Relaxed structures from a DFT study of these cases, among others:
- dicarbonyl(cyclopentadienyl)(ethyl)ruthenium adsorbed on a full inhibitor layer of acetic acid (bound by AcOH + OH* → C2H3O2* + H2O; 3.4 per nm²) on amorphous SiO2 with 4.1 OH per nm²
- the reaction O-H* + RuCpEt(CO)2 → O-RuEt(CO)2* + CpH (RuCpEt(CO)2 = dicarbonyl(cyclopentadienyl)(ethyl)ruthenium) at a full inhibitor layer of acetic acid (bound by AcOH + OH* → C2H3O2* + H2O; 3.4 per nm²) on amorphous SiO2 with 4.1 OH per nm²
- the reaction RuCpEt(CO)2 → Ru(C5H5)Et(CO)* + CO (RuCpEt(CO)2 = dicarbonyl(cyclopentadienyl)(ethyl)ruthenium) at a full inhibitor layer of acetic acid (bound by AcOH + OH* → C2H3O2* + H2O; 3.4 per nm²) on amorphous SiO2 with 4.1 OH per nm²
- the reaction [C2H3O2]* + RuCpEt(CO)2 → [C2H3O2]Ru(C5H5)Et(CO)* + CO (RuCpEt(CO)2 = dicarbonyl(cyclopentadienyl)(ethyl)ruthenium) at a full inhibitor layer of acetic acid (bound by AcOH + OH* → C2H3O2* + H2O; 3.4 per nm²) on amorphous SiO2 with 4.1 OH per nm²
- the reaction O-H* + RuCpEt(CO)2 → O-Ru(C5H5)(CO)2* + C2H6 (RuCpEt(CO)2 = dicarbonyl(cyclopentadienyl)(ethyl)ruthenium) at a full inhibitor layer of acetic acid (bound by AcOH + OH* → C2H3O2* + H2O; 3.4 per nm²) on amorphous SiO2 with 4.1 OH per nm²
- dicarbonyl(cyclopentadienyl)(ethyl)ruthenium adsorbed on a full inhibitor layer of acetic acid (bound by AcOH + OH* → C2H3O2* + H2O; 3.4 per nm²), less one molecule per cell, on amorphous SiO2 with 4.1 OH per nm²
- the reaction O-H* + RuCpEt(CO)2 → O-RuEt(CO)2* + CpH (RuCpEt(CO)2 = dicarbonyl(cyclopentadienyl)(ethyl)ruthenium) at a full inhibitor layer of acetic acid (bound by AcOH + OH* → C2H3O2* + H2O; 3.4 per nm²), less one molecule per cell, on amorphous SiO2 with 4.1 OH per nm²
- the reaction O-H* + RuCpEt(CO)2 → O-Ru(C5H5)(CO)2* + C2H6 (RuCpEt(CO)2 = dicarbonyl(cyclopentadienyl)(ethyl)ruthenium) at a full inhibitor layer of acetic acid (bound by AcOH + OH* → C2H3O2* + H2O; 3.4 per nm²), less one molecule per cell, on amorphous SiO2 with 4.1 OH per nm²

They can include metastable forms and reference structures, such as a clean host or a free molecule. Learned potentials proposed many of the starting structures, and made any amorphous part.

A slab (C8H20O64Si29), relaxed in r2SCAN+rVV10 with the first 34 atoms held:
121
Lattice="12.0481 0 0 -0.1842 12.0409 0 0 0 27.5" pbc="T T F"
H 6.495 8.504 6
H 1.397 2.37 6.221
H 5.891 4.253 6.189
H 11.44 11.547 6.235
O 0.269 11.591 6.618
O 0.771 2.226 6.933
O 8.161 3.645 7.092
H 10.633 4.226 7.212
Si 6.606 3.958 7.436
Si 6.571 8.685 7.449
Si 0.771 0.764 7.654
O 7.192 10.182 7.743
H 2.94 4.14 7.884
Si 9.444 3.98 8.027
O 5.941 2.668 8.148
O 7.549 7.546 8.092
O 5.076 8.57 8.086
O 2.237 0.405 8.21
O 6.488 5.182 8.481
O 9.145 0.083 8.704
O 11.695 0.874 8.784
O 9.067 5.368 8.81
O 3.884 10.753 8.875
O 9.703 2.679 8.951
Si 7.654 6.183 8.968
Si 7.948 10.878 9
Si 3.326 0.06 9.347
Si 10.2 1.178 9.301
Si 4.285 9.267 9.312
O 8.806 9.659 9.647
O 2.968 8.441 9.835
O 6.863 11.426 10.101
O 5.329 9.28 10.562
O 2.308 11.819 10.685
Si 3 4.297 9.327
O 3.005 5.892 9.468
O 4.472 1.164 9.663
Si 5.351 2.522 9.655
O 4.368 3.747 9.988
O 1.789 3.576 10.128
O 7.315 6.459 10.522
Si 2.845 7.023 10.58
O 6.538 2.661 10.758
O 10.339 1.102 10.906
Si 9.201 9.485 11.218
O 1.41 6.778 11.296
O 10.685 10.014 11.494
O 11.742 3.28 11.57
O 4.133 7.039 11.585
Si 1.313 3.313 11.658
O 9.008 7.974 11.743
Si 7.106 11.49 11.712
O 9.047 3.181 11.759
Si 10.46 2.368 11.925
Si 4.971 8.405 11.92
Si 7.599 2.473 11.96
Si 7.67 7.085 11.962
Si 2.005 0.291 12.133
O 7.897 0.892 12.052
O 8.194 10.384 12.094
O 1.97 1.921 12.208
O 0.323 11.815 12.353
O 6.408 7.96 12.522
O 1.763 4.569 12.605
Si 1.227 6.102 12.775
Si 11.417 10.61 12.805
O 5.881 11.268 12.752
O 3.999 9.256 12.889
O 7.975 5.936 13.047
O 2.75 11.617 13.255
O 10.734 1.819 13.409
O 7.043 2.867 13.44
O 11.762 6.064 13.382
O 0.22 9.357 13.363
O 1.966 7.234 13.692
O 10.375 11.257 13.884
Si 3.354 10.285 13.965
H 5.613 4.794 14.077
H 5.176 6.481 14.271
Si 1.15 8.48 14.359
Si 5.889 11.383 14.392
Si 10.244 0.709 14.473
Si 8.558 5.699 14.532
O 9.202 4.219 14.572
O 8.675 1.042 14.73
Si 7.331 1.928 14.743
O 6.105 0.888 14.811
C 5.22 5.521 14.79
Si 11.307 6.487 14.895
O 9.725 6.784 14.884
O 2.267 9.514 14.894
O 7.151 10.483 14.95
O 4.529 10.751 14.957
H 4.222 5.238 15.117
H 9.501 3.877 15.434
O 0.104 7.786 15.4
O 1.634 5.002 15.473
O 7.438 5.937 15.693
H 9.441 9.564 15.712
O 11.017 0.827 15.887
O 11.52 5.252 15.989
C 6.124 5.649 15.972
O 7.208 2.814 16.126
C 0.688 4.669 16.145
C 7.646 10.578 16.222
H 8.21 8.547 16.432
H 10.589 1.432 16.507
C 8.674 9.534 16.487
H 0.535 2.638 16.649
O 9.273 2.913 16.994
O 7.268 11.421 16.994
O 5.787 5.563 17.118
C 8.065 2.898 17.16
C 0.702 3.587 17.168
H 9.113 9.685 17.469
H 1.685 3.543 17.631
H 11.963 3.718 17.907
H 6.736 3.895 18.441
C 7.379 3.011 18.469
H 6.734 2.141 18.605
H 8.105 3.085 19.272

A slab (C8H20O64Si29), relaxed in r2SCAN+rVV10 with the first 34 atoms held:
121
Lattice="12.0481 0 0 -0.1842 12.0409 0 0 0 27.5" pbc="T T F"
H 6.495 8.504 6
H 1.397 2.37 6.221
H 5.891 4.253 6.189
H 11.44 11.547 6.235
O 0.269 11.591 6.618
O 0.771 2.226 6.933
O 8.161 3.645 7.092
H 10.633 4.226 7.212
Si 6.606 3.958 7.436
Si 6.571 8.685 7.449
Si 0.771 0.764 7.654
O 7.192 10.182 7.743
H 2.94 4.14 7.884
Si 9.444 3.98 8.027
O 5.941 2.668 8.148
O 7.549 7.546 8.092
O 5.076 8.57 8.086
O 2.237 0.405 8.21
O 6.488 5.182 8.481
O 9.145 0.083 8.704
O 11.695 0.874 8.784
O 9.067 5.368 8.81
O 3.884 10.753 8.875
O 9.703 2.679 8.951
Si 7.654 6.183 8.968
Si 7.948 10.878 9
Si 3.326 0.06 9.347
Si 10.2 1.178 9.301
Si 4.285 9.267 9.312
O 8.806 9.659 9.647
O 2.968 8.441 9.835
O 6.863 11.426 10.101
O 5.329 9.28 10.562
O 2.308 11.819 10.685
Si 2.997 4.3 9.327
O 2.996 5.895 9.469
O 4.471 1.165 9.664
Si 5.35 2.525 9.656
O 4.365 3.749 9.984
O 1.788 3.583 10.136
O 7.312 6.467 10.515
Si 2.844 7.024 10.583
O 6.534 2.669 10.764
O 10.333 1.1 10.907
Si 9.208 9.493 11.215
O 1.409 6.781 11.305
O 10.695 10.02 11.485
O 11.738 3.274 11.568
O 4.135 7.036 11.582
Si 1.309 3.313 11.663
O 9.016 7.983 11.735
Si 7.108 11.494 11.711
O 9.044 3.184 11.769
Si 10.454 2.366 11.926
Si 4.981 8.394 11.922
Si 7.59 2.484 11.971
Si 7.684 7.085 11.95
Si 2.011 0.293 12.134
O 7.884 0.901 12.057
O 8.206 10.397 12.093
O 1.974 1.923 12.208
O 0.329 11.82 12.358
O 6.419 7.947 12.521
O 1.741 4.569 12.622
Si 1.216 6.105 12.781
Si 11.419 10.615 12.8
O 5.887 11.258 12.754
O 4.006 9.249 12.889
O 8.051 5.916 12.993
O 2.76 11.615 13.252
O 10.726 1.827 13.415
O 11.752 6.072 13.403
O 0.218 9.359 13.362
O 7.048 2.88 13.456
O 1.956 7.229 13.706
O 10.373 11.26 13.874
Si 3.361 10.28 13.959
Si 1.147 8.486 14.361
Si 5.89 11.386 14.389
Si 10.239 0.709 14.472
Si 8.539 5.739 14.512
O 8.667 1.032 14.73
O 9.11 4.245 14.704
O 6.102 0.89 14.803
Si 7.33 1.934 14.751
Si 11.296 6.506 14.912
O 9.71 6.807 14.898
O 2.27 9.515 14.892
O 7.161 10.497 14.96
O 4.535 10.743 14.958
O 7.178 6.116 15.385
O 0.098 7.805 15.411
H 9.447 3.99 15.579
O 1.628 5.029 15.591
H 9.571 9.851 15.826
O 11.006 0.807 15.89
O 11.494 5.286 16.02
O 7.212 2.765 16.173
C 7.631 10.597 16.234
C 0.666 4.74 16.257
H 8.413 8.618 16.25
H 10.552 1.391 16.514
C 8.736 9.631 16.494
C 7.074 5.939 16.718
H 4.974 5.659 16.754
H 5.475 7.325 16.927
O 7.189 11.395 17.023
O 9.272 2.732 17.065
C 8.066 2.709 17.215
H 11.977 2.99 17.2
C 5.718 6.304 17.225
C 0.649 3.783 17.399
O 7.995 5.525 17.384
H 1.638 3.362 17.545
H 9.054 9.695 17.529
H 0.31 4.297 18.299
H 5.681 6.205 18.305
C 7.374 2.599 18.525
H 7.016 1.569 18.612
H 6.508 3.257 18.552
H 8.061 2.824 19.335

A slab (C17H30O66RuSi29), relaxed in r2SCAN+rVV10 with the first 34 atoms held:
143
Lattice="12.0481 0 0 -0.1842 12.0409 0 0 0 30" pbc="T T F"
H 6.495 8.504 6
H 1.397 2.37 6.221
H 5.891 4.253 6.189
H 11.44 11.547 6.235
O 0.269 11.591 6.618
O 0.771 2.226 6.933
O 8.161 3.645 7.092
H 10.633 4.226 7.212
Si 6.606 3.958 7.436
Si 6.571 8.685 7.449
Si 0.771 0.764 7.654
O 7.192 10.182 7.744
H 2.94 4.14 7.884
Si 9.444 3.98 8.027
O 5.941 2.668 8.148
O 7.549 7.546 8.092
O 5.076 8.57 8.086
O 2.237 0.405 8.21
O 6.488 5.182 8.481
O 9.145 0.083 8.704
O 11.695 0.874 8.784
O 9.067 5.368 8.81
O 3.884 10.753 8.875
O 9.703 2.679 8.951
Si 7.654 6.183 8.968
Si 7.948 10.878 9.001
Si 3.326 0.06 9.346
Si 10.2 1.178 9.301
Si 4.285 9.267 9.312
O 8.806 9.659 9.647
O 2.968 8.441 9.835
O 6.863 11.426 10.101
O 5.329 9.28 10.562
O 2.308 11.819 10.685
Si 2.998 4.303 9.327
O 2.998 5.897 9.473
O 4.47 1.165 9.663
Si 5.351 2.525 9.659
O 4.365 3.75 9.985
O 1.785 3.591 10.134
O 7.31 6.463 10.519
Si 2.844 7.025 10.589
O 6.525 2.663 10.779
O 10.336 1.098 10.903
Si 9.201 9.485 11.221
O 1.415 6.78 11.319
O 10.681 10.016 11.513
O 11.733 3.282 11.56
O 4.137 7.039 11.587
O 9.042 3.184 11.741
Si 1.302 3.315 11.659
O 9.009 7.971 11.739
Si 7.109 11.492 11.711
Si 10.451 2.37 11.914
Si 4.973 8.407 11.918
Si 7.597 2.476 11.973
Si 7.665 7.09 11.958
Si 2 0.293 12.128
O 7.896 0.894 12.052
O 8.199 10.389 12.099
O 1.966 1.923 12.198
O 0.318 11.819 12.343
O 6.416 7.984 12.511
O 1.745 4.559 12.629
Si 1.218 6.095 12.792
Si 11.439 10.6 12.814
O 5.886 11.262 12.752
O 3.995 9.259 12.881
O 7.931 5.937 13.046
O 0.275 9.347 13.319
O 2.742 11.619 13.254
O 10.726 1.806 13.39
O 11.762 6.056 13.417
O 7.092 2.86 13.472
O 1.976 7.196 13.73
O 10.442 11.245 13.941
Si 3.354 10.286 13.956
H 5.378 5.891 14.051
O 4.227 3.483 14.261
Si 1.162 8.471 14.355
Si 5.895 11.376 14.39
Si 10.273 0.703 14.47
O 9.288 4.265 14.519
Si 8.564 5.705 14.512
O 8.703 0.993 14.738
C 3.474 2.799 14.746
O 6.125 0.879 14.812
Si 7.368 1.902 14.763
O 9.689 6.851 14.821
Si 11.267 6.528 14.906
H 5.411 7.411 14.932
O 2.282 9.5 14.892
O 4.519 10.764 14.95
C 5.211 6.34 15.03
O 7.098 10.433 14.989
H 4.184 6.179 15.346
H 9.53 3.893 15.39
O 0.092 7.817 15.386
H 2.598 0.323 15.743
O 7.476 5.833 15.712
O 11.061 1 15.872
O 1.568 5.059 15.892
C 6.149 5.771 16.044
O 11.413 5.398 16.1
H 8.701 8.757 16.123
O 7.292 2.765 16.156
H 11.515 10.161 16.277
C 7.423 10.448 16.328
H 10.633 1.734 16.353
C 0.574 4.987 16.573
H 7.094 8.409 16.741
C 2.372 0.317 16.797
C 7.919 9.123 16.788
O 9.39 2.978 16.904
H 10.04 10.754 17.028
O 7.286 11.435 17.001
C 8.196 2.863 17.146
O 5.835 5.341 17.115
H 2.256 2.509 17.227
C 11.085 10.499 17.227
H 2.13 10.201 17.298
C 2.15 1.498 17.583
C 2.043 11.227 17.617
Ru 0.228 0.273 17.66
H 8.284 9.195 17.808
H 0.047 3.451 17.929
H 10.653 8.478 17.927
C 0.479 4.458 17.961
C 11.167 9.39 18.259
H 1.469 4.404 18.405
C 7.596 2.851 18.496
H 6.852 3.648 18.543
H 0.154 9.107 18.467
H 7.071 1.901 18.627
H 11.861 5.081 18.557
C 10.952 0.718 18.829
C 1.844 1.072 18.897
C 1.667 11.67 18.925
H 10.72 9.695 19.209
H 8.363 2.963 19.254
O 10.175 1.008 19.646
H 1.635 1.709 19.744
H 1.528 11.048 19.795

A slab (C16H30O65RuSi29), relaxed in r2SCAN+rVV10 with the first 34 atoms held:
141
Lattice="12.0481 0 0 -0.1842 12.0409 0 0 0 30" pbc="T T F"
H 6.495 8.504 6
H 1.397 2.37 6.221
H 5.891 4.253 6.189
H 11.44 11.547 6.235
O 0.269 11.591 6.618
O 0.771 2.226 6.933
O 8.161 3.645 7.092
H 10.633 4.226 7.212
Si 6.606 3.958 7.436
Si 6.571 8.685 7.449
Si 0.771 0.764 7.654
O 7.192 10.182 7.744
H 2.94 4.14 7.884
Si 9.444 3.98 8.027
O 5.941 2.668 8.148
O 7.549 7.546 8.092
O 5.076 8.57 8.086
O 2.237 0.405 8.21
O 6.488 5.182 8.481
O 9.145 0.083 8.704
O 11.695 0.874 8.784
O 9.067 5.368 8.81
O 3.884 10.753 8.875
O 9.703 2.679 8.951
Si 7.654 6.183 8.968
Si 7.948 10.878 9.001
Si 3.326 0.06 9.346
Si 10.2 1.178 9.301
Si 4.285 9.267 9.312
O 8.806 9.659 9.647
O 2.968 8.441 9.835
O 6.863 11.426 10.101
O 5.329 9.28 10.562
O 2.308 11.819 10.685
Si 3 4.302 9.329
O 2.991 5.896 9.472
O 4.468 1.167 9.663
Si 5.351 2.525 9.658
O 4.372 3.755 9.984
O 1.797 3.583 10.143
O 7.3 6.468 10.514
Si 2.84 7.025 10.588
O 6.529 2.659 10.775
O 10.338 1.103 10.902
Si 9.193 9.484 11.224
O 1.413 6.779 11.323
O 10.668 10.023 11.527
O 11.741 3.286 11.558
O 4.134 7.036 11.584
O 9.043 3.186 11.745
Si 1.312 3.314 11.67
O 8.999 7.969 11.74
Si 7.103 11.493 11.712
Si 10.456 2.377 11.909
Si 4.971 8.403 11.917
Si 7.6 2.472 11.97
Si 7.658 7.083 11.956
Si 2 0.292 12.128
O 7.902 0.891 12.053
O 8.185 10.382 12.1
O 1.97 1.922 12.215
O 0.315 11.825 12.34
O 6.404 7.965 12.525
O 1.754 4.56 12.637
O 5.876 11.274 12.749
Si 1.218 6.094 12.796
Si 11.435 10.611 12.821
O 3.991 9.253 12.879
O 7.936 5.912 13.021
O 0.273 9.359 13.323
O 2.741 11.61 13.25
O 10.734 1.818 13.385
O 11.76 6.048 13.416
O 7.074 2.855 13.464
O 1.966 7.2 13.736
Si 3.355 10.28 13.957
O 10.448 11.263 13.956
H 5.545 4.736 14.133
H 5.174 6.44 14.311
Si 1.154 8.477 14.36
Si 5.897 11.375 14.39
Si 10.28 0.727 14.475
O 9.253 4.256 14.542
Si 8.547 5.705 14.5
O 8.709 1.018 14.744
O 6.129 0.877 14.82
Si 7.362 1.907 14.763
C 5.197 5.488 14.845
O 9.675 6.848 14.794
Si 11.252 6.532 14.896
O 2.281 9.501 14.895
O 4.525 10.756 14.947
O 7.125 10.444 14.956
H 4.201 5.242 15.204
H 2.689 0.674 15.448
H 9.516 3.909 15.416
O 0.068 7.828 15.377
O 7.439 5.9 15.677
O 11.059 1.047 15.874
O 1.543 5.095 15.918
C 6.14 5.59 15.999
H 9.098 9.068 15.98
O 7.273 2.786 16.149
O 11.386 5.418 16.106
H 11.779 10.327 16.307
C 7.534 10.468 16.27
H 10.598 1.753 16.367
C 2.532 0.696 16.516
H 7.581 8.362 16.499
C 0.552 5.052 16.605
C 8.245 9.216 16.643
H 2.293 2.892 16.892
O 9.36 2.974 16.936
O 7.318 11.412 16.982
H 2.492 10.599 17.086
C 8.163 2.868 17.157
O 5.848 5.469 17.153
H 10.341 10.856 17.17
C 2.283 1.886 17.28
C 11.413 10.672 17.283
C 2.351 11.627 17.377
Ru 0.463 0.524 17.553
H 8.575 9.269 17.676
C 0.465 4.612 18.023
H 0 3.62 18.054
H 11.136 8.667 18.089
C 11.65 9.607 18.336
H 0.663 9.367 18.441
C 7.54 2.865 18.497
H 1.46 4.553 18.456
C 2.109 1.482 18.626
H 6.914 1.976 18.59
H 6.881 3.735 18.564
H 11.878 5.293 18.588
C 2.226 0.045 18.696
C 11.258 0.939 18.807
H 8.304 2.885 19.267
H 11.291 9.93 19.316
H 1.917 2.128 19.469
H 2.018 11.487 19.592
O 10.524 1.224 19.665

A slab (C8H20O64Si29), relaxed in r2SCAN+rVV10 with the first 34 atoms held:
121
Lattice="12.0481 0 0 -0.1842 12.0409 0 0 0 27.5" pbc="T T F"
H 6.495 8.504 6
H 1.397 2.37 6.221
H 5.891 4.253 6.189
H 11.44 11.547 6.235
O 0.269 11.591 6.618
O 0.771 2.226 6.933
O 8.161 3.645 7.092
H 10.633 4.226 7.212
Si 6.606 3.958 7.436
Si 6.571 8.685 7.449
Si 0.771 0.764 7.654
O 7.192 10.182 7.743
H 2.94 4.14 7.884
Si 9.444 3.98 8.027
O 5.941 2.668 8.148
O 7.549 7.546 8.092
O 5.076 8.57 8.086
O 2.237 0.405 8.21
O 6.488 5.182 8.481
O 9.145 0.083 8.704
O 11.695 0.874 8.784
O 9.067 5.368 8.81
O 3.884 10.753 8.875
O 9.703 2.679 8.951
Si 7.654 6.183 8.968
Si 7.948 10.878 9
Si 3.326 0.06 9.347
Si 10.2 1.178 9.301
Si 4.285 9.267 9.312
O 8.806 9.659 9.647
O 2.968 8.441 9.835
O 6.863 11.426 10.101
O 5.329 9.28 10.562
O 2.308 11.819 10.685
Si 3.002 4.298 9.327
O 3.009 5.892 9.467
O 4.472 1.164 9.662
Si 5.352 2.522 9.656
O 4.369 3.747 9.988
O 1.791 3.58 10.132
O 7.313 6.463 10.518
Si 2.847 7.023 10.578
O 6.54 2.665 10.758
O 10.339 1.101 10.906
Si 9.2 9.494 11.219
O 1.407 6.776 11.286
O 10.682 10.026 11.5
O 11.743 3.276 11.571
O 4.131 7.039 11.587
Si 1.314 3.31 11.66
O 9.014 7.98 11.738
Si 7.1 11.495 11.713
O 9.048 3.184 11.76
Si 10.458 2.367 11.925
Si 4.974 8.403 11.926
Si 7.598 2.478 11.963
Si 7.678 7.09 11.951
Si 2.007 0.287 12.135
O 7.897 0.897 12.052
O 8.187 10.387 12.094
O 1.973 1.92 12.21
O 0.322 11.818 12.357
O 6.411 7.947 12.519
O 1.755 4.57 12.612
O 5.869 11.283 12.746
Si 1.217 6.105 12.762
Si 11.411 10.62 12.814
O 4.002 9.255 12.891
O 8.005 5.928 13.016
O 2.746 11.607 13.256
O 10.728 1.827 13.415
O 7.044 2.884 13.44
O 11.752 6.063 13.377
O 0.202 9.36 13.38
O 1.952 7.233 13.686
H 5.418 5.234 13.797
O 10.372 11.272 13.892
Si 3.359 10.28 13.972
Si 1.144 8.482 14.362
Si 5.885 11.394 14.389
Si 10.228 0.721 14.481
Si 8.541 5.7 14.516
O 9.165 4.21 14.615
O 8.661 1.056 14.734
Si 7.32 1.945 14.747
H 4.098 6.068 14.675
O 6.096 0.903 14.805
C 5.061 5.574 14.771
Si 11.306 6.481 14.891
O 9.72 6.761 14.903
O 2.265 9.508 14.895
O 7.164 10.505 14.915
O 4.525 10.768 14.959
H 9.659 3.981 15.414
H 4.962 4.682 15.394
C 6.059 6.496 15.385
O 0.103 7.773 15.405
O 1.651 5.025 15.531
O 7.309 5.914 15.56
H 9.409 9.554 15.691
O 5.861 7.611 15.766
O 10.984 0.86 15.903
O 11.512 5.22 15.964
O 7.157 2.835 16.129
C 0.687 4.654 16.153
C 7.6 10.548 16.209
H 8.175 8.542 16.426
H 10.491 1.418 16.522
C 8.649 9.525 16.471
H 0.433 2.619 16.606
O 7.158 11.339 17.002
O 9.193 2.843 17.087
C 7.996 3.05 17.148
C 0.671 3.542 17.144
H 9.09 9.686 17.451
H 1.659 3.431 17.582
H 11.956 3.693 17.904
H 6.871 4.577 18.069
C 7.298 3.609 18.341
H 6.471 2.954 18.619
H 7.993 3.724 19.165

A slab (C17H30O66RuSi29), relaxed in r2SCAN+rVV10 with the first 34 atoms held:
143
Lattice="12.0481 0 0 -0.1842 12.0409 0 0 0 30" pbc="T T F"
H 6.495 8.504 6
H 1.397 2.37 6.221
H 5.891 4.253 6.189
H 11.44 11.547 6.235
O 0.269 11.591 6.618
O 0.771 2.226 6.933
O 8.161 3.645 7.092
H 10.633 4.226 7.212
Si 6.606 3.958 7.436
Si 6.571 8.685 7.449
Si 0.771 0.764 7.654
O 7.192 10.182 7.744
H 2.94 4.14 7.884
Si 9.444 3.98 8.027
O 5.941 2.668 8.148
O 7.549 7.546 8.092
O 5.076 8.57 8.086
O 2.237 0.405 8.21
O 6.488 5.182 8.481
O 9.145 0.083 8.704
O 11.695 0.874 8.784
O 9.067 5.368 8.81
O 3.884 10.753 8.875
O 9.703 2.679 8.951
Si 7.654 6.183 8.968
Si 7.948 10.878 9.001
Si 3.326 0.06 9.346
Si 10.2 1.178 9.301
Si 4.285 9.267 9.312
O 8.806 9.659 9.647
O 2.968 8.441 9.835
O 6.863 11.426 10.101
O 5.329 9.28 10.562
O 2.308 11.819 10.685
Si 3.004 4.302 9.329
O 3.003 5.896 9.475
O 4.47 1.165 9.661
Si 5.35 2.521 9.653
O 4.374 3.75 9.988
O 1.795 3.585 10.136
O 7.315 6.46 10.52
Si 2.84 7.026 10.588
O 6.544 2.648 10.75
O 10.342 1.104 10.906
Si 9.2 9.491 11.22
O 1.408 6.78 11.311
O 10.675 10.037 11.509
O 11.746 3.284 11.563
O 4.133 7.042 11.588
O 9.049 3.185 11.748
Si 1.317 3.317 11.665
O 9.017 7.975 11.737
Si 7.102 11.489 11.71
Si 10.464 2.375 11.919
Si 7.608 2.464 11.947
Si 4.975 8.406 11.923
Si 7.68 7.087 11.956
Si 2.008 0.294 12.134
O 7.911 0.884 12.056
O 8.177 10.372 12.096
O 1.979 1.925 12.205
O 0.322 11.83 12.357
O 6.413 7.951 12.521
O 1.754 4.573 12.621
O 5.863 11.281 12.735
Si 1.213 6.105 12.792
Si 11.41 10.634 12.82
O 4.008 9.25 12.901
O 8.005 5.929 13.028
O 2.752 11.607 13.246
O 10.725 1.846 13.411
O 7.047 2.863 13.421
O 11.749 6.063 13.409
O 0.205 9.375 13.381
O 1.947 7.238 13.711
H 5.77 4.643 13.884
O 10.374 11.296 13.898
H 5.084 6.257 13.984
Si 3.353 10.282 13.97
Si 1.137 8.493 14.374
Si 5.881 11.386 14.376
Si 10.248 0.749 14.491
C 5.254 5.336 14.546
Si 8.54 5.72 14.532
Si 7.321 1.946 14.74
O 9.146 4.233 14.657
O 6.11 0.888 14.798
O 8.681 1.082 14.771
H 4.289 4.941 14.855
Si 11.294 6.497 14.921
O 9.706 6.794 14.905
O 2.261 9.521 14.899
O 7.16 10.494 14.898
O 4.525 10.765 14.957
O 2.94 1.907 15.383
O 0.085 7.805 15.412
H 9.387 3.909 15.548
H 9.447 9.596 15.502
O 1.603 4.982 15.55
O 7.347 6.027 15.624
C 6.051 5.672 15.756
O 11.04 0.88 15.893
O 11.493 5.298 16.049
O 7.145 2.853 16.094
C 3.658 2.254 16.179
C 7.669 10.556 16.163
C 0.664 4.735 16.269
H 8.32 8.57 16.37
C 8.766 9.568 16.35
H 10.629 1.473 16.534
O 5.537 5.703 16.858
H 5.602 8.518 16.851
H 0.717 2.782 17.046
H 4.053 7.703 17.039
O 7.246 11.326 16.988
O 9.126 2.982 17.124
C 7.92 2.835 17.202
H 9.294 9.753 17.282
C 0.685 3.804 17.433
C 4.864 8.184 17.596
H 3.824 10.086 17.709
H 1.597 3.972 18.005
H 8.842 7.037 17.954
H 11.854 3.922 18.06
H 6.507 1.779 18.348
C 7.135 2.665 18.446
C 4.326 9.371 18.373
H 6.47 3.53 18.554
Ru 5.884 6.665 18.708
C 8.174 7.083 18.801
H 7.478 9.197 18.791
H 5.118 9.92 18.889
H 3.602 9.054 19.127
C 7.473 8.218 19.246
H 7.792 2.585 19.306
C 4.271 6.041 19.271
H 8.29 4.994 19.613
O 3.246 5.659 19.668
C 7.855 5.979 19.662
C 6.665 7.839 20.363
C 6.933 6.451 20.629
H 6.047 8.495 20.955
H 6.505 5.875 21.434
